Gd₄CN₂Se [P2₁/m, No. 11]
functional: r²SCAN
theoretical band gap: 0.0 eV

MgNiSi [Pnma]
functional: r²SCAN
theoretical band gap: 0.0 eV

ZnCo₃O₄ [P6₃mc, No. 186]
functional: r2SCAN+U
theoretical band gap: 1.3 eV

KTaO3 [Fd-3m]
functional: HSE
theoretical band gap: 4.8 eV
experiment: band gap 4.6 eV (powder)

ThPtSn [F4̄3m, No. 216]
functional: HSE
theoretical band gap: 1.1 eV

Fe₄Ni₅Ge₃ [Imm2, No. 44]
functional: r²SCAN
theoretical band gap: 0.0 eV

Dy₂AuCd₂Ge₃ [P6₃/mmc, No. 194]
functional: r²SCAN
remark: 4f levels left out
theoretical band gap: 0.0 eV

TlMgPS₄ [C2/m, No. 12]
functional: HSE
theoretical band gap: 2.0 eV

Mg4TeSe2S [I-42m]
functional: HSE
theoretical band gap: 3.4 eV

Pb₂OF₂ [Pnma, No. 62]
functional: HSE
theoretical band gap: 3.9 eV

NaLi₅B₂N₄ [P1̄, No. 2]
functional: HSE
theoretical band gap: 4.2 eV

Ca₂H₃Br [R3̄m, No. 166]
functional: HSE
theoretical band gap: 1.1 eV

SrCu₂O₃ [I4₁/amd, No. 141]
functional: r2SCAN+rVV10
theoretical band gap: 1.1 eV

MgZnFe₄O₈ [R3m, No. 160]
functional: r²SCAN
theoretical band gap: 0.7 eV

TlTmTe₂ [R3̄m, No. 166]
functional: HSE
remark: 4f levels left out
theoretical band gap: 1.0 eV

RbLiMg₂Bi₂ [P4/nmm, No. 129]
functional: HSEsol
theoretical band gap: 1.1 eV

EuNiPt [P6₃/mmc, No. 194]
functional: GGA-PBE
theoretical band gap: 0.0 eV

AuPS4 [C2/c]
functional: HSE
theoretical band gap: 2.3 eV

CdAuF₇ [P1̄, No. 2]
functional: HSE
theoretical band gap: 3.5 eV

NaCaSb [Pnma, No. 62]
functional: HSE
theoretical band gap: 1.7 eV

Ge₂TeS [Pmc2₁, No. 26]
functional: GGA-PBE
theoretical band gap: 0.8 eV

Na4CuMn5O10 [C2/m]
functional: r²SCAN
theoretical band gap: 0.8 eV

Ta₄WAl₃B [P3̄1m, No. 162]
functional: GGA-PBE
theoretical band gap: 0.0 eV

Li₄AuCl₅ [P2/c, No. 13]
functional: r2SCANh
theoretical band gap: 3.6 eV